r2SCAN meta-GGA predicts that Pt3RuS4O16 (No. 2) has a formation energy per atom of -0.96 eV per atom.
r2SCAN meta-GGA predicts that titanium tin oxide (TiSn9O20) (No. 12) has a formation energy per atom of -2.00 eV per atom.
r2SCAN+rVV10 predicts that alpha-aluminium oxyhydroxide has a formation energy per atom of -2.55 eV per atom. Experimentally, AlO(OH) (Pnma) has a formation enthalpy of -999.4 kJ/mol (diaspore, 298.15 K).
r2SCAN meta-GGA gives the Rh-Pt compound Rh5Pt4 (No. 139) a formation energy per atom of -0.02 eV per atom.
B3LYP predicts that cadmium zinc oxide (CdZn15O16) (No. 8) has a formation energy per atom of -1.63 eV per atom.
r2SCAN meta-GGA gives AgC3ON3 (No. 61) a formation energy per atom of 0.40 eV per atom.
r2SCAN meta-GGA predicts that MgCu2 (P63/mmc) has a formation energy per atom of -0.12 eV per atom. In experiments on MgCu2 (MgCu2 type (C15), Fd-3m), the formation enthalpy is -33.9 kJ/mol (298 K).
HSEsol gives Ba4Ga6O13 (Iba2) a formation energy per atom of -2.33 eV per atom.